Computed values

Sc4Ni8Pt8ZnAu3 (Fmm2, no. 42) / HSE06 / DOS within ~0.4 eV of EF 0.425 states/eV per atom
TiCrAlC (P-6m2) / HSE06 (remark: doubtful: it includes the strain energy of another functional's geometry) / formation energy -0.22 eV per atom
Ca2AgCu3P4 (P-4m2, no. 115), Sb substituting for P (site 3 of 3), 25% Sb-doped / PBEsol+D3(BJ) (remark: doubtful) / refractive index at 589 nm 3.172
Co2Pt5Ni3 (C2/m), (100) surface, 4.1 Å film / r²SCAN / workfunction 4.63 eV
Hf3N (P6322) / PBEsol / lowest zone-center optical phonon frequency (negative if imaginary) 83.06 1/cm
AuGeAs2 (I-42d, no. 122), Cu substituting for Au, on 1 of 8 sublattice sites / r2SCAN+SOC (remark: doubtful: it includes the strain energy of another functional's geometry) / ΔE_sub -0.15 eV
Na2AgPO4 (I-42m, no. 121), neutral P-site vacancy, 32-atom simulation cell / PBEsol / total spin magnetic moment of the cell 1 Bohr magnetons / largest local magnetic moment (spin contribution) 0.177 Bohr magnetons
IrPd3In4 (P4/mmm, no. 123) / PBEsol / DOS within ~0.4 eV of EF 0.345 states/eV per atom
RuRhPt2Al4(110) (P4mm, no. 99), 6.5 Å slab / HSE06 (remark: doubtful: it includes the strain energy of another functional's geometry) / E_surf 1.68 J m-2
Ti3CuGa3 (C2/m, no. 12), neutral Ga-site vacancy (next to 4 Ga and 7 Ti), 42-atom supercell, elemental reference states / PBEsol / E_form 2.56 eV
Pd8GaTe2(001) (P-1, no. 2), 12.7 Å slab / PBEsol+DMFT / long-time d-shell moment in the paramagnet (maximum over sites) 0.029 Bohr magnetons / largest instantaneous d-shell magnetic moment 0.713 Bohr magnetons / quasiparticle mass renormalization 1.052
Cd3Hg4ZnS8 (Pm), neutral S vacancy (site 4 of 8), 32-atom cell, from the pure elements / r2SCAN+SOC (remark: doubtful: it includes the strain energy of another functional's geometry) / E_form 1.71 eV